First-principles data

Ni3Al4(001) slab in C2/m, slab thickness = 4.6 Å
functional: DFT (PBE)
mean NN distance: 2.375 angstrom
height difference between the highest and lowest nuclei in the film: 2.957 angstrom
min. internuclear distance: 2.363 angstrom

Si2CGe(010) slab in Cm, slab thickness = 8.6 Å
functional: DFT (PBE)
mean NN distance: 2.006 angstrom
height difference between the highest and lowest nuclei in the film: 8.322 angstrom
min. internuclear distance: 1.793 angstrom

HfZrTiN3(010) slab in Imm2, slab thickness = 6.7 Å
functional: DFT (PBE)
mean NN distance: 2.163 angstrom
height difference between the highest and lowest nuclei in the film: 4.657 angstrom
min. internuclear distance: 2.041 angstrom

TiO2(010) slab in Pnma, slab thickness = 5.7 Å
functional: DFT (PBE)
mean NN distance: 1.819 angstrom
height difference between the highest and lowest nuclei in the film: 5.016 angstrom
min. internuclear distance: 1.813 angstrom

CdHgZnSe3(11-20) slab in P3m1, slab thickness = 6.3 Å
functional: DFT (PBEsol)
mean NN distance: 2.504 angstrom
height difference between the highest and lowest nuclei in the film: 4.772 angstrom
min. internuclear distance: 2.381 angstrom

IrNiSi2(100) slab in Pmn21, slab thickness = 7.0 Å
functional: DFT (PBE)
mean NN distance: 2.308 angstrom
height difference between the highest and lowest nuclei in the film: 5.109 angstrom
min. internuclear distance: 2.245 angstrom

ordered BiSbSe1.5Te1.5(010) slab in C2/m, slab thickness = 8.4 Å
functional: DFT (PBEsol)
mean NN distance: 2.722 angstrom
height difference between the highest and lowest nuclei in the film: 7.961 angstrom
min. internuclear distance: 2.625 angstrom

vacancy-ordered double perovskite Cs2TeCl6(111) slab, slab thickness = 18.1 Å
functional: DFT (PBEsol)
mean NN distance: 2.787 angstrom
height difference between the highest and lowest nuclei in the film: 14.97 angstrom
min. internuclear distance: 2.536 angstrom

Ta3CrTe3Se5, nanosheet
functional: DFT-LDA
mean NN distance: 2.518 angstrom
distance between the outermost atomic planes: 4.124 angstrom
cell parameter a: 3.410 angstrom
length of lattice vector b: 11.71 angstrom
average distance between Se and its 3 nearest neighbours: 2.520 angstrom
average distance between Te and its 3 nearest neighbours: 2.765 angstrom

HfTa3(010) slab in Cmmm, slab thickness = 11.8 Å
functional: DFT (PBEsol)
mean NN distance: 2.818 angstrom
height difference between the highest and lowest nuclei in the film: 10.16 angstrom
min. internuclear distance: 2.740 angstrom

ordered AlP0.4As0.6(11-20) slab in R3m, slab thickness = 8.0 Å
functional: DFT (PBE)
mean NN distance: 2.401 angstrom
height difference between the highest and lowest nuclei in the film: 6.620 angstrom
min. internuclear distance: 2.334 angstrom

ordered Hf0.5Zr0.5S1.25Se0.75 in Cm, nanosheet, 2-layer-thick film
functional: PBE+D3(BJ)
mean NN distance: 2.573 angstrom
distance between the outermost atomic planes: 9.209 angstrom
average spacing between adjacent layers: 5.923 angstrom

FeCoNi(100) slab in I4mm, slab thickness = 5.0 Å
functional: DFT (PBE)
mean NN distance: 2.375 angstrom
height difference between the highest and lowest nuclei in the film: 3.595 angstrom
min. internuclear distance: 2.295 angstrom

ScGeBiTe4 in R3m, nanosheet, 1 layer thick
functional: rev-vdW-DF2
mean NN distance: 2.963 angstrom
distance between the outermost atomic planes: 10.72 angstrom
cell parameter a: 4.247 angstrom

monoclinic HfO2 in P21/c, (010) surface, 5.2 Å film
functional: DFT (PBE)
mean NN distance: 1.981 angstrom
height difference between the highest and lowest nuclei in the film: 4.148 angstrom
min. internuclear distance: 1.935 angstrom

TaSTe in R3m, nanosheet, 2-layer-thick film
functional: r2SCAN+D3(BJ)
mean NN distance: 2.577 angstrom
distance between the outermost atomic planes: 9.925 angstrom
average spacing between adjacent layers: 6.581 angstrom